Task: estimate the HSE06 result for K2AlH5 [P4/mmm].
Answer: compression modulus 21 GPa

Task: estimate the r²SCAN+SOC result for Ta2NbW5 [Cmmm].
Answer: average DOS within approximately ±0.4 eV of the Fermi level 0.520 states/eV per atom

Task: estimate the evGW@r²SCAN result for InB3N2P2 [Pmm2] (+3% (010) biaxial strain).
Answer: calculated electronic band gap 0.55 eV

Q: What does HSE06 give for BaBi2HfO6 [R3] (+1.5% shear strain between [0001] and [1-100]) (remark: doubtful)?
A: The effective mass of electrons is 0.98 m0.

Q: What does TM give for 1T-TiSe2 [P-3m1]?
A: The average DOS within approximately ±0.2 eV of the Fermi level is 0.275 states/eV per atom and the mean Fermi velocity ⟨vF⟩ is 3.393 10⁵ m/s.

Q: What does PBEsol give for LuAgSe2 [P-421m] (remark: doubtful)?
A: The static dielectric constant κ is 18.6.

Task: estimate the PBEsol result for Mg2AlSi2 [Immm].
Answer: ΔHf -0.02 eV/atom

Task: estimate the LDA result for VMnFeMg [F-43m] (remark: doubtful).
Answer: net magnetization 0.76 μB/atom

Task: estimate the PBEsol result for PuGa [Cmmm].
Answer: net magnetization 2.66 μB/atom

Task: estimate the HSE06 result for HfPd8 [I4/mmm].
Answer: atomic volume 15.4 Å³ per atom

Q: What does r2SCAN give for MgSiO3 post-perovskite [Cmcm]?
A: The reflectivity R(λ = 589 nm) is 7.615 %, the refractive index at 589 nm is 1.762, the extinction coefficient at 589 nm is 0.000, the refractive index at 193 nm is 1.970 and the extinction coefficient at 193 nm is 0.053.
Experiment gives MgSiO3 (clinoenstatite, P21/c) a refractive index of 1.66 (at 589 nm).

Task: estimate the LDA result for Zr3O [R-3c].
Answer: average DOS within approximately ±0.2 eV of the Fermi level 0.463 states/eV per atom

Task: estimate the RPA@r²SCAN result for NbMnSb [P4/nmm].
Answer: ΔHf -0.12 eV/atom

Q: What does r²SCAN+rVV10 give for InBNP [C2/m]?
A: The effective mass of electrons is 0.49 m0.

Task: estimate the r2SCAN result for Pb2CuO2ClBr [I4mm].
Answer: crystallographic density Dx 7.658 g/cm³, mean nearest-neighbour distance 2.466 Å, lattice constant a 3.985 Å, c 17.08 Å and mean bond length between the Pb site and its 4 nearest neighbours 2.631 Å

Task: estimate the PBEsol result for Rh4NiAg5 [P3m1] (remark: doubtful).
Answer: net magnetization 0.13 μB/atom

Task: estimate the OFR2 result for Pt3NiS8 [R-3m] (remark: doubtful: it includes the strain energy of another functional's geometry).
Answer: ΔHf -0.44 eV/atom

Q: What does HSE06 give for Ba2BiTaO6 [C2/m] (-3% uniaxial strain along [010])?
A: The lattice constant a is 10.49 Å, the b-axis lattice constant is 5.856 Å, the c is 6.169 Å, the crystallographic density Dx is 8.160 g/cm³, the mean nearest-neighbour distance is 2.166 Å and the minimum first-shell distance around Ta is 1.983 Å.

Task: estimate the LDA result for Ba2IrPtSe6 [Fm-3m] (remark: doubtful).
Answer: average DOS within approximately ±0.2 eV of the Fermi level 1.128 states/eV per atom

Task: estimate the LAK result for Mg2ZrCu [P4/mmm] (remark: doubtful: it includes the strain energy of another functional's geometry).
Answer: ΔHf 0.02 eV/atom

Q: What does HSE06+D3(BJ) give for C5N4 [R3c]?
A: The ΔHf is 0.74 eV/atom.

Q: What does PBEsol give for CeCoSb2 [P4/nmm] (+0.8% biaxial strain in the (110) plane)?
A: The lattice constant a is 4.323 Å, the c is 9.436 Å, the crystallographic density Dx is 8.334 g/cm³, the mean nearest-neighbour distance is 2.805 Å, the minimum first-shell distance around Co is 2.550 Å and the maximum distance from Co to its first-shell neighbors is 2.550 Å.

Q: What does PET-OMat-S (machine-learned potential) give for V3Mo2Cr4 [P-3m1] (remark: without LO-TO splitting)?
A: The ω_max(Γ) is 301 1/cm.

Task: estimate the PBEsol result for CaUSi4 [Pmma] (remark: not the ground state).
Answer: net magnetization 0.23 μB/atom

Q: What does SevenNet-0 (machine-learned potential) give for TiMnIr6 [P-6m2] (remark: without LO-TO splitting)?
A: The ω_max(Γ) is 225 1/cm.

Task: estimate the PET-OMat-S (machine-learned potential) result for Na2MnSnSe4 [I-4] (+2.4% uniaxial strain along [001]) (remark: doubtful: it relaxed to a cell whose proportions differ from the given one's by over 8%).
Answer: atomic volume 30.3 Å³ per atom

Q: What does r2SCAN give for CaHfN2O8 [P-3]?
A: The elastic stiffness constant C33 is 115.1 GPa, the elastic stiffness constant C44 is 42.28 GPa, the Hill-averaged Poisson ratio is 0.251, the longitudinal acoustic velocity (polycrystalline average) is 5.072 km s⁻¹, the speed of sound (shear waves, polycrystal) is 2.923 km s⁻¹ and the ΘD (elastic) is 437.2 K.

Task: estimate the r2SCAN result for HfZrSiO6 [I4mm].
Answer: calculated lowest direct bandgap 1.790 eV

Q: What does SOGGA give for Cr2GaN [R3m] (FM ordering)?
A: The net magnetization is 0.14 μB/atom.

Task: estimate the PET-MAD-S 1.6 (machine-learned potential) result for Rb2TaBr6 [Fm-3m].
Answer: compression modulus 14 GPa

Q: What does LDA give for CdB2O3F2 [P31m]?
A: The calculated electronic band gap is 2.73 eV.

Q: What does MS1 give for U3O8 [Cmmm]?
A: The maximum atom-resolved spin moment is 0.816 μ_B.